Calculated properties

Ag3AsO3 (space group R3c) (+0.75% biaxial strain parallel to (0001)) was studied in MACE-MPA-0+D3(BJ) (machine-learned potential), where its atomic volume equals 14.0 Å^3/atom. Within PBEsol+DMFT, TaPd7 (space group I4/mmm) is found to have a largest screened d-shell local moment in the paramagnetic phase of 0.045 μB, a largest instantaneous d-shell magnetic moment of 0.758 μB and a quasi-particle mass in units of the bare band mass of 1.065.